First-principles data

DFT-PBEsol gives a single iridium adatom at an A-type step, with its square microfacet, on Ag(111) (remark: the adatom is metastable, as it's lower once it enters or rearranges the surface) an energy change on moving from the terrace to the foot of the step of -1.242 eV.
DFT-PBEsol predicts that a single Mo adatom at an A step (with a square microfacet) of Re(0001) has an energy change on moving from the terrace to the foot of the step of -1.091 eV.
r²SCAN+rVV10 predicts that a single Mn adatom at an A step (with a square microfacet) of Ni(111) has an energy change on moving from the terrace to the foot of the step of -0.907 eV.
DFT-PBEsol predicts that a single Zn adatom at a close-packed step of Cu(100) has an energy change on moving from the terrace to the foot of the step of -0.373 eV.